r²SCAN+D4 run on Ge1 Te4 Zr1 (space group Cmc2₁, No. 36) finished: ⟨γ⟩_Wulff = 0.29 J/m²
r2SCAN run on Ga2 Mg1 N4 Si1 (space group Pmn2₁, No. 31) finished: ⟨γ⟩_Wulff = 2.08 J/m², area fraction of the dominant facet family in the Wulff shape = 40 %, equilibrium crystal shape (ECS) flatness = 1.01, energy of formation of a 5 nm nanocrystal = -0.808 eV atom⁻¹
r²SCAN+rVV10 run on Sb1 Sc4 Te4 (space group I4/m, No. 87) finished: ⟨γ⟩_Wulff = 0.58 J/m², area fraction of the dominant facet family in the Wulff shape = 52 %, equilibrium crystal shape (ECS) flatness = 1.355, elongation of the Wulff shape = 1, Wulff shape sphericity Ψ = 0.86, energy of formation of a 5 nm nanocrystal = -1.166 eV atom⁻¹
r²SCAN+rVV10 run on Ni2PtSn4 (space group C2/m) finished: ⟨γ⟩_Wulff = 1.28 J/m², area fraction of the dominant facet family in the Wulff shape = 25 %, equilibrium crystal shape (ECS) flatness = 1.049, elongation of the Wulff shape = 1.02, Wulff shape sphericity Ψ = 0.96, energy of formation of a 5 nm nanocrystal = -0.150 eV atom⁻¹
r2SCAN run on Ca3Ag3Ga8 (space group Immm) finished: ⟨γ⟩_Wulff = 0.97 J/m², area fraction of the dominant facet family in the Wulff shape = 26 %, equilibrium crystal shape (ECS) flatness = 1.02, elongation of the Wulff shape = 1.02, Wulff shape sphericity Ψ = 0.97, energy of formation of a 5 nm nanocrystal = -0.284 eV atom⁻¹
r²SCAN+rVV10 run on Ba1 In2 Sb4 (space group P2₁/c, No. 14) finished: ⟨γ⟩_Wulff = 0.47 J/m², area fraction of the dominant facet family in the Wulff shape = 15 %, equilibrium crystal shape (ECS) flatness = 1.4, elongation of the Wulff shape = 1.02, Wulff shape sphericity Ψ = 0.933, energy of formation of a 5 nm nanocrystal = -0.275 eV atom⁻¹
r²SCAN+rVV10 run on Ba3 Hg1 In1 (space group Pmc2₁, No. 26) finished: ⟨γ⟩_Wulff = 0.51 J/m², area fraction of the dominant facet family in the Wulff shape = 24 %, equilibrium crystal shape (ECS) flatness = 1, elongation of the Wulff shape = 1.01, Wulff shape sphericity Ψ = 0.96, energy of formation of a 5 nm nanocrystal = -0.267 eV atom⁻¹
PBEsol run on Ba4 Bi1 In1 O8 (space group Cmmm, No. 65) finished: ⟨γ⟩_Wulff = 0.72 J/m², area fraction of the dominant facet family in the Wulff shape = 32 %, equilibrium crystal shape (ECS) flatness = 1.106, elongation of the Wulff shape = 1.01, Wulff shape sphericity Ψ = 0.91, energy of formation of a 5 nm nanocrystal = -2.111 eV atom⁻¹
r2SCAN run on Cu1 Nb2 Si2 (space group C2/m, No. 12) finished: ⟨γ⟩_Wulff = 1.88 J/m², area fraction of the dominant facet family in the Wulff shape = 19 %, equilibrium crystal shape (ECS) flatness = 1.092, elongation of the Wulff shape = 1.03, Wulff shape sphericity Ψ = 0.94, energy of formation of a 5 nm nanocrystal = -0.304 eV atom⁻¹
r2SCAN run on Co7 Fe1 (space group Fm-3m, No. 225) finished: ⟨γ⟩_Wulff = 2.58 J/m², area fraction of the dominant facet family in the Wulff shape = 36 %, equilibrium crystal shape (ECS) flatness = 1, elongation of the Wulff shape = 1, Wulff shape sphericity Ψ = 0.97, energy of formation of a 5 nm nanocrystal = 0.207 eV atom⁻¹
r²SCAN+rVV10 run on Ag2 Cd1 S3 Se1 Si1 (space group Pmn2₁, No. 31) finished: ⟨γ⟩_Wulff = 0.46 J/m², equilibrium crystal shape (ECS) flatness = 1.367
r2SCAN run on NbFeAl (space group Cmcm) finished: ⟨γ⟩_Wulff = 2.36 J/m², equilibrium crystal shape (ECS) flatness = 1, elongation of the Wulff shape = 1.03, Wulff shape sphericity Ψ = 0.97, energy of formation of a 5 nm nanocrystal = -0.034 eV atom⁻¹